| Formula | Case | Method | Remark | Average energy across every O site relative to the most stable form found, +1 charge state [eV] | Standard deviation of the O-site energies, all sites, +1 charge state [eV] |
|---|---|---|---|---|---|
| interstitial hydrogen in amorphous indium tin oxide (In:Sn = 9:1) | structure 6, 153 atoms per cell | DFT-r2SCAN | a learned potential made the glass; not checked against measurements | 1.10 | 0.37 |